compound	system	functional	remark	result
hydroxylated (101) surface of α-cristobalite SiO2 with 4.9 single silanol groups nm⁻²	etch step (*O)2(*S)SiF + HF(g) → (*O)(*S)SiF2 + *OH (HF breaking the Si-O back bond; S in place of one of the site's O neighbours), in-plane supercell area: 1.63 nm2	HSE06-D3(BJ)//r²SCAN+rVV10	not checked against measurements	adsorption energy before reaction (negative if bound) -0.69 eV; reaction energy (from the separated reactants to the product) 0.18 eV; reaction energy (from the separated reactants to the product, at the best site found) -0.21 eV
θ-TaN(0001), with a full layer of NH in the places of the next N	reaction N-H* + HfCl4 → N-HfCl3* + HCl (first ligand exchange), 0.89 nm² simulation cell	r²SCAN+rVV10	not checked against measurements; its electronic state is in doubt	adsorption energy before reaction (negative if bound) -1.57 eV; reaction energy (from the separated reactants to the adsorbed products, before desorption) -1.66 eV; desorption energy of the gaseous product 0.47 eV
clean Si(001)-2x1	reaction C2H4(g) → C2H4* (addition to dangling bonds; one C atom bonds to each site) at neighbouring atoms of two dimers in one row (bare Si and bare Si), 2.36 nm² simulation cell	RPBE//r²SCAN+rVV10	not checked against measurements	adsorption energy before reaction (negative if bound) -0.18 eV
hydrogen-terminated 4H-SiC(0001) with one Si-H bond per top-layer Si atom	etch step (*C)3SiF + HF(g) → (*C)2SiF2 + *CH (HF breaking the Si-C back bond), lateral cell size: 0.98 nm²	HSE06-D3(BJ)//r²SCAN+rVV10 with a ωB97M-V cluster correction	not checked against measurements; on the hexagonally stacked one of this polytype's two terraces	adsorption energy before reaction (negative if bound) -0.23 eV; reaction energy (from the separated reactants to the product) 0.81 eV
(110) face of germanium capped with hydrogen atoms	reaction Si3H8(g) + H* → SiH3* + Si2H6(g) (exchange with a surface group; the two bonds swap partners) at a surface Ge atom, 1.36 nm² simulation cell	ωB97M-V//r²SCAN+rVV10	not checked against measurements	adsorption energy before reaction (negative if bound) -0.44 eV; reaction energy (from the separated reactants to the separated products) -0.34 eV; reaction energy (from the separated reactants to the adsorbed products, before desorption) -0.69 eV; desorption energy of the gaseous product 0.34 eV
α-AlF3(01-12) at its fivefold-coordinated site	ligand transfer F* + Si(CH3)4 → CH3* + SiF(CH3)3, which hands CH3 to a top Al atom (originally bonded to 5 F), in-plane supercell area: 1.92 nm2	RPBE//r²SCAN+rVV10	not checked against measurements	adsorption energy before reaction (negative if bound) 0.13 eV; reaction energy (from the separated reactants to the separated products) 1.25 eV; reaction energy (from the separated reactants to the adsorbed products, before desorption) 0.75 eV; desorption energy of the gaseous product 0.50 eV
AlN(10-10), with one NH2 on each top Al and one H on each top N	reaction N-AlMeCl* + NH2 → N-AlCl(CH2)* + NH3 (hydrogen abstraction by a radical; following N-H* + AlMe2Cl → N-AlMeCl* + CH4; the grafted Al is bonded to one N and one NH2 of the surface), 0.93 nm² cell	RPBE//r²SCAN+rVV10	not checked against measurements; no other adsorption site was searched	adsorption energy before reaction (negative if bound) -0.01 eV
Si0.5Ge0.5(100)-(2×1), with one H on each dimer atom	etch step (*Si)2(*SiH)GeH + HCl(g) → (*Si)(*SiH)GeHCl + *SiH (HCl breaking the Ge-Si back bond), site with one Ge atom initially bonded to one H (1.54 Å) and three Si (2.40, 2.41, 2.44 Å), 1.22 nm² surface cell	r²SCAN+rVV10	not checked against measurements; one random arrangement of the alloy	adsorption energy before reaction (negative if bound) -0.19 eV; reaction energy (from the separated reactants to the product, at the best site found) 0.04 eV
β-Si3N4(0001) with 6.0 NH2 and 6.0 NH per nm²	etch step (*N)2(*NH)Ge(NH2) + HF(g) → (*N)2(*NH)GeF + NH3(g) (HF replacing NH2; Ge in place of the reacting Si atom), 1.50 nm² cell	HSE06-D3(BJ)//r²SCAN+rVV10 with a CCSD(T) cluster correction	not checked against measurements	adsorption energy before reaction (negative if bound) -0.63 eV; reaction energy (from the separated reactants to the separated products) -0.52 eV; reaction energy (from the separated reactants to the adsorbed products, before desorption) -0.84 eV; desorption energy of the gaseous product 0.32 eV
Ge(001)-(2×1):H surface, apart from the reacting sites	reaction Si2H6(g) → Si2H5* + H* (dissociative adsorption; Si2H5 goes to the Ge atom and H to the Sn atom) at the two atoms of one dimer (bare Ge and bare Sn), 2.56 nm² simulation cell	HSE06-D3(BJ)//r²SCAN+rVV10	not checked against measurements	adsorption energy before reaction (negative if bound) -0.62 eV; reaction energy (from the separated reactants to the product) -1.53 eV
bare (-111) surface of monoclinic HfO2	ligand transfer O* + CF4 → O-CF3* + F*, which hands F to a top Hf atom (originally bonded to 6 O), in-plane supercell area: 1.31 nm2	HSE06-D3(BJ)//r²SCAN+rVV10	not checked against measurements	adsorption energy before reaction (negative if bound) -0.28 eV; reaction energy (from the separated reactants to the product) -2.07 eV
otherwise H-covered diamond(001)-2×1	reaction C2H4(g) → C2H4* (addition to dangling bonds; one C atom bonds to the bare site) at a bare C atom, H on an adjacent C, 1.01 nm² surface cell	ωB97M-V//r²SCAN+rVV10	not checked against measurements	adsorption energy before reaction (negative if bound) -0.21 eV; reaction energy (from the separated reactants to the product) -1.19 eV
hydroxylated (0001) slab of hexagonal La2O3 bearing 10.0 OH per square nanometer of surface	reaction O-H* + MoO2Cl2 → O-MoO2Cl* + HCl (first ligand exchange), 1.20 nm² simulation cell	rev-vdW-DF2//r²SCAN+rVV10	not checked against measurements; a more strongly bound state lies off this path; other bonds change too	adsorption energy before reaction (negative if bound) -2.48 eV
bare Ir(111)	etch step NF3(g) → F (on 1 Ir) + NF2 (on 1 Ir) (NF3 breaking its N-F bond), 1.02 nm² cell	RPBE//r²SCAN+rVV10	not checked against measurements	adsorption energy before reaction (negative if bound) 0.48 eV; reaction energy (from the separated reactants to the product) -1.06 eV
bare monoclinic ZrO2(-111)	etch step CHF3(g) → CHF2 (on 1 O and 1 Zr) + F (on 2 Zr) (CHF3 breaking its C-F bond), 1.33 nm² cell	rev-vdW-DF2//r²SCAN+rVV10	not checked against measurements	adsorption energy before reaction (negative if bound) -0.54 eV; reaction energy (from the separated reactants to the product) -2.15 eV
fluorinated β-Ga2O3(010), θ(F) = 11.6 nm⁻²	ligand transfer F* + Al(CH3)3 → CH3* + AlF(CH3)2, which hands CH3 to a top Ga atom (originally bonded to 3 F and 2 O; already with 1 CH3 in place of as many F), in-plane supercell area: 1.37 nm2	r²SCAN+rVV10	not checked against measurements; a ligand has nearly transferred in the adsorbed state; the surface is metastable, as it has a lower form	adsorption energy before reaction (negative if bound) -2.07 eV